Calculated properties

AlN, Li(Al), charge -1, spin 1/2, about C3v symmetry, nucleus: Al with 4 N at 1.89 to 1.91 Å, 2.83 Å from the atom with the most spin by DFT-HSE06 -> quadrupole coupling eQVzz/h of ²⁷Al 2.08 MHz, field-gradient asymmetry η 0.00, net spin on the atom (in its Voronoi cell) -0.003 electrons, net s spin on the atom (in its PAW sphere) 0.001 electrons, net p spin on the atom (in its PAW sphere) -0.002 electrons, net d spin on the atom (in its PAW sphere) -0.001 electrons
theta-Al2O3, F(O)–H(i) pair, charge +1, spin 1/2, on the O site with 3 Al at a mean 1.83 Å, about C1 symmetry, nucleus: Al with 3 O at 1.73 to 1.77 Å, 1 F at 1.86 Å and 1 H at 1.98 Å, 1.98 Å from the atom with the most spin by PBEsol on HSE06 geometries (remark: this charge is never the stable one) -> quadrupole coupling eQVzz/h of ²⁷Al 13.4 MHz, net spin on the atom (in its Voronoi cell) 0.049 electrons